Q: What does GGA-PBEsol give for ordered MgS0.75Te0.25 (#156)?
A: The frequency of the lowest Γ-point optical mode (negative values denote imaginary frequencies) is 37.11 cm^-1.

Q: What does GGA-PBE give for zinc silicon nitride (ZnSiN2) (#156)?
A: The frequency of the lowest Γ-point optical mode (negative values denote imaginary frequencies) is 164.7 cm^-1.

Task: estimate the GGA-PBEsol result for aluminum antimonide (AlSb) (under uniaxial strain of -3% in the [001] direction).
Answer: frequency of the lowest Γ-point optical mode (negative values denote imaginary frequencies) 311.2 cm^-1 and average ε∞ 11.96
As measured, unstrained AlSb (zincblende, F-43m) has an electronic permittivity of 10.24 (from refractive index).

Q: What does PET-MAD-S 1.6 (machine-learned potential) give for Al2NP (#156) (biaxially strained by -1% in the (0001) plane)?
A: The frequency of the lowest Γ-point optical mode (negative values denote imaginary frequencies) is 171.5 cm^-1.

Task: estimate the GGA-PBEsol result for RuTi (#129) (in the TiCu lattice).
Answer: frequency of the lowest Γ-point optical mode (negative values denote imaginary frequencies) 120.1 cm^-1

Task: estimate the MACE-MPA-0 (machine-learned potential) result for AlInO3 (#12).
Answer: frequency of the lowest Γ-point optical mode (negative values denote imaginary frequencies) -30.55 cm^-1

Task: estimate the MACE-MPA-0 (machine-learned potential) result for Cu3GaO3 (R32).
Answer: frequency of the lowest Γ-point optical mode (negative values denote imaginary frequencies) -181.3 cm^-1

Q: What does LDA give for ordered Si0.5Ge0.5 (#187) (biaxially strained by +1.6% in the (10-10) plane)?
A: The frequency of the lowest Γ-point optical mode (negative values denote imaginary frequencies) is 56.18 cm^-1.

Task: estimate the PET-OMat-S (machine-learned potential) result for ordered Mg0.2Cd0.2Zn0.6Te (#160).
Answer: frequency of the lowest Γ-point optical mode (negative values denote imaginary frequencies) 23.86 cm^-1

Q: What does GGA-PBE give for a sheet of SnO?
A: The frequency of the lowest Γ-point optical mode (negative values denote imaginary frequencies) is 103.9 cm^-1.

Q: What does GGA-PBEsol give for Ba2LaO6Ta (#25) (at 8 GPa)?
A: The frequency of the lowest Γ-point optical mode (negative values denote imaginary frequencies) is -34.78 cm^-1, the average ε∞ is 4.589 and the long-wavelength refractive index n∞ averaged over polarisation directions is 2.142.

Q: What does PBE+D3(BJ) give for BeBrCl (#55) (under uniaxial strain of -3% in the [001] direction)?
A: The frequency of the lowest Γ-point optical mode (negative values denote imaginary frequencies) is 32.91 cm^-1, the average ε∞ is 2.882 and the long-wavelength refractive index n∞ averaged over polarisation directions is 1.698.

Task: estimate the r²SCAN result for ordered K0.5Na0.5AlTe2 (#97) (under uniaxial strain of -1.5% in the [001] direction).
Answer: frequency of the lowest Γ-point optical mode (negative values denote imaginary frequencies) 11.77 cm^-1

Task: estimate the GGA-PBEsol result for BiCdLi (#216).
Answer: frequency of the lowest Γ-point optical mode (negative values denote imaginary frequencies) 112.3 cm^-1

Q: What does PET-MAD-S 1.6 (machine-learned potential) give for AlAuCu2 (#216) (in the Cu2AuSn lattice)?
A: The frequency of the lowest Γ-point optical mode (negative values denote imaginary frequencies) is 47.30 cm^-1.

Q: What does WC give for a 2D form of zirconium(IV) sulfide (ZrS2) (uniaxial strain εxx = +1.5%, x ∥ shortest lattice vector)?
A: The frequency of the lowest Γ-point optical mode (negative values denote imaginary frequencies) is 153.6 cm^-1.

Task: estimate the MEAM (force field) result for hcp yttrium (biaxially strained by -1.2% in the (0001) plane).
Answer: frequency of the lowest Γ-point optical mode (negative values denote imaginary frequencies) 96.71 cm^-1

Q: What does GFN1-xTB (tight binding) give for GeSi2 (P-3m1) (+2% biaxial strain in the (0001) plane)?
A: The frequency of the lowest Γ-point optical mode (negative values denote imaginary frequencies) is 62.10 cm^-1.

Task: estimate the GGA-PBE result for wurtzite CdTe (P63mc).
Answer: frequency of the lowest Γ-point optical mode (negative values denote imaginary frequencies) 28.75 cm^-1

Task: estimate the r²SCAN result for thorium titanate (ThTi2O6) (#15).
Answer: frequency of the lowest Γ-point optical mode (negative values denote imaginary frequencies) 76.23 cm^-1, average ε∞ 5.240 and long-wavelength refractive index n∞ averaged over polarisation directions 2.289

Q: What does SevenNet-0+D3(BJ) (machine-learned potential) give for BiAuH2F2 (R3m)?
A: The frequency of the lowest Γ-point optical mode (negative values denote imaginary frequencies) is 16.45 cm^-1.

Q: What does SevenNet-l3i5 (machine-learned potential) give for Hf2TaTiO8 (Pmm2)?
A: The frequency of the lowest Γ-point optical mode (negative values denote imaginary frequencies) is -63.24 cm^-1.

Task: estimate the GGA-PBEsol result for AlAs3PSb3 (#6).
Answer: frequency of the lowest Γ-point optical mode (negative values denote imaginary frequencies) 48.37 cm^-1

Q: What does PET-OMat-S (machine-learned potential) give for MoO8SiTa2 (#115)?
A: The frequency of the lowest Γ-point optical mode (negative values denote imaginary frequencies) is -171.4 cm^-1.

Q: What does optB88-vdW give for vanadium disilicide (VSi2) (#139)?
A: The frequency of the lowest Γ-point optical mode (negative values denote imaginary frequencies) is 276.1 cm^-1.

Q: What does PET-OMat-S (machine-learned potential) give for CoNa2O4Pb (#12)?
A: The frequency of the lowest Γ-point optical mode (negative values denote imaginary frequencies) is 123.6 cm^-1.

Task: estimate the GGA-PBE result for ordered Mg0.5Zn0.5O (#166).
Answer: frequency of the lowest Γ-point optical mode (negative values denote imaginary frequencies) 151.2 cm^-1 and average ε∞ 4.066

Q: What does LDA give for PbCdSeTe (R3m) (+1.6% uniaxial strain along [0001], other dimensions held)?
A: The frequency of the lowest Γ-point optical mode (negative values denote imaginary frequencies) is 51.20 cm^-1.

Q: What does MACE-MPA-0 (machine-learned potential) give for AlRhRu (#156)?
A: The frequency of the lowest Γ-point optical mode (negative values denote imaginary frequencies) is 104.5 cm^-1.

Q: What does GGA-PBE give for lanthanum disilicate (La2Si2O7) (#227)?
A: The frequency of the lowest Γ-point optical mode (negative values denote imaginary frequencies) is 42.81 cm^-1.

Q: What does LDA give for wurtzite gallium(III) phosphide (#186) (biaxially strained by -1% in the (10-10) plane)?
A: The frequency of the lowest Γ-point optical mode (negative values denote imaginary frequencies) is 69.90 cm^-1.

Q: What does PET-OMAD-S (machine-learned potential) give for barium triselenide (BaSe3) (#113) (biaxially strained by +0.75% in the (001) plane)?
A: The frequency of the lowest Γ-point optical mode (negative values denote imaginary frequencies) is 55.45 cm^-1.